{"compound": "Ga5InMg6", "space_group": "C2/m, No. 12", "method": "r2SCAN+D3(BJ)", "remark": "doubtful: it includes the strain energy of another functional's geometry", "ΔHf [eV/atom]": -0.13}
{"compound": "Ga2Al3PSb2As2", "space_group": "C2", "method": "LAK", "remark": "doubtful: it includes the strain energy of another functional's geometry", "ΔHf [eV/atom]": -0.40}
{"compound": "MnGa3", "space_group": "P42/mnm", "method": "MACE-MPA-0 (machine-learned potential)", "ΔHf [eV/atom]": -0.20}
{"compound": "SrCaGe", "space_group": "P4/nmm", "method": "PBEsol+D3(BJ)", "remark": "doubtful: it includes the strain energy of another functional's geometry", "ΔHf [eV/atom]": -0.61}
{"compound": "BiSc2SbTe6", "space_group": "Pm, No. 6", "system": "freestanding sheet, 1L", "method": "TM", "remark": "doubtful: it includes the strain energy of another functional's geometry", "ΔHf [eV/atom]": -0.67}
{"compound": "Ba4AgAuO6", "space_group": "Cmcm", "method": "DFT-PBEsol", "ΔHf [eV/atom]": -1.97}
{"compound": "Ni2PtCo", "space_group": "P4/mmm, No. 123", "method": "DFT (r2SCAN)", "remark": "doubtful: it includes the strain energy of another functional's geometry", "ΔHf [eV/atom]": -0.09}
{"compound": "InCu2Se2S", "space_group": "Cc, No. 9", "method": "DFT (r2SCAN)", "ΔHf [eV/atom]": -0.48}
{"compound": "Zn5CdO6", "space_group": "Cm, No. 8", "method": "DFT-PBEsol", "ΔHf [eV/atom]": -1.39}
{"compound": "BaTeS3", "space_group": "Pnma, No. 62", "method": "DFT (r2SCAN)", "remark": "doubtful: it includes the strain energy of another functional's geometry", "ΔHf [eV/atom]": -1.06}
{"compound": "Zn6Au3Ca2", "space_group": "P-62m, No. 189", "method": "hybrid DFT (HSE06)", "remark": "doubtful: it includes the strain energy of another functional's geometry", "ΔHf [eV/atom]": -0.38}
{"compound": "PdAu2", "space_group": "R-3m", "method": "PET-OMat-S (machine-learned potential)", "ΔHf [eV/atom]": -0.07}
{"compound": "AgPbAsS3", "space_group": "P21/c", "method": "DFT-PBEsol", "ΔHf [eV/atom]": -0.27}
{"compound": "PdYMg2", "space_group": "Cmcm, No. 63", "method": "hybrid DFT (HSE06)", "remark": "doubtful: it includes the strain energy of another functional's geometry", "ΔHf [eV/atom]": -0.61}
{"compound": "LiSiGeAs3", "space_group": "Cc, No. 9", "method": "DFT-PBEsol", "ΔHf [eV/atom]": -0.15}
{"compound": "Sr2P2O7", "space_group": "C2/m", "method": "N12", "remark": "doubtful: it includes the strain energy of another functional's geometry", "ΔHf [eV/atom]": -2.79}
{"compound": "PtRh3Mn", "space_group": "P2_1/m, No. 11", "method": "DFT (r2SCAN)", "remark": "not the ground state", "ΔHf [eV/atom]": -0.21}
{"compound": "AlAg5", "space_group": "Cmmm, No. 65", "method": "PET-MAD-S 1.6 (machine-learned potential)", "ΔHf [eV/atom]": 0.00}
{"compound": "RbKCs2TeSe5", "space_group": "Cm, No. 8", "method": "hybrid DFT (HSE06)", "ΔHf [eV/atom]": -0.92}
{"compound": "PdLa3", "space_group": "Cmcm, No. 63", "method": "DFT-PBEsol", "ΔHf [eV/atom]": -0.39}
{"compound": "AgMgRbTe2", "space_group": "I-4m2, No. 119", "method": "SevenNet-0 (machine-learned potential)", "ΔHf [eV/atom]": -0.79}
{"compound": "Zr2Ir2NiCuAl2", "space_group": "P-4m2", "method": "revTPSS", "remark": "doubtful: it includes the strain energy of another functional's geometry", "ΔHf [eV/atom]": -0.67}
{"compound": "ZrClBr2", "space_group": "Cmcm, No. 63", "method": "SCAN+rVV10", "ΔHf [eV/atom]": -1.88}
{"compound": "In2Pd12ZrHf", "space_group": "I4/mmm, No. 139", "method": "hybrid DFT (HSE06)", "ΔHf [eV/atom]": -0.87}
{"compound": "MgBaO2", "space_group": "Pnma, No. 62", "method": "DFT (r2SCAN)", "remark": "doubtful: it includes the strain energy of another functional's geometry", "ΔHf [eV/atom]": -2.85}
{"compound": "IrFe7", "space_group": "I4/mmm, No. 139", "method": "DFT-PBEsol", "ΔHf [eV/atom]": 0.00}
{"compound": "AgCNS", "space_group": "C2/c, No. 15", "method": "AM05", "remark": "doubtful: it includes the strain energy of another functional's geometry", "ΔHf [eV/atom]": 0.30, "measured": "formation enthalpy 21 kcal/mol (thiocyanate, 298 K)"}
{"compound": "Ag8AlGa5", "space_group": "Pm", "method": "PET-MAD-S 1.6 (machine-learned potential)", "ΔHf [eV/atom]": 0.03}
{"compound": "Cd6TeS4Se", "space_group": "Cm, No. 8", "method": "DFT (r2SCAN)", "ΔHf [eV/atom]": -0.73}
{"compound": "AuCu7", "space_group": "P-6m2, No. 187", "method": "RPA@r2SCAN", "ΔHf [eV/atom]": -0.02}
{"compound": "Al4InCo5", "space_group": "P4/mmm, No. 123", "method": "DFT (r2SCAN)", "ΔHf [eV/atom]": -0.37}
{"compound": "Sn3Ti2SSe9", "space_group": "Cm, No. 8", "method": "rVV10", "ΔHf [eV/atom]": -0.59}